La3FeAl3Si2 (P-62m, #189), (10-10) slab, 18.3 Å film | HSE06 | calculated band gap: 0.00 eV
MgHf2C (R3m), (11-20) surface, 4.9 Å film | BEEF-vdW | calculated band gap: 0.00 eV
TiCoPtGa, film, in (100) orientation,, about 10 Å thick, with Al for the outermost Ga | HISS | calculated band gap: 0.00 eV
In2BP3 (I-4m2, #119) | sX-LDA | calculated band gap: 0.60 eV
ordered GaP0.8Sb0.2 (Cm, #8), (010) slab, 3.9 Å film | HSE06 | calculated band gap: 2.40 eV
VTlF2, (11-20) film, about 10 Å thick (on the ordered crystal's own axes) | HSE06 | calculated band gap: 0.00 eV
ScGa2CrO6 (R3, #146) | mBJ | calculated band gap: 4.14 eV
Hf5ScMn2Ru4 (I4/mmm) | PBEsol | calculated band gap: 0.00 eV
VW (Fd-3m, #227) | HSE06 | calculated band gap: 0.00 eV
Po2Bi2S (R-3m, #166) | HSE06+D3 | calculated band gap: 0.23 eV
AgZnPSO3 (P1) | sX-LDA | calculated band gap: 3.24 eV
Ti8Nb (I4/mmm, #139), (110) slab, 6.1 Å film | HSE06 | calculated band gap: 0.00 eV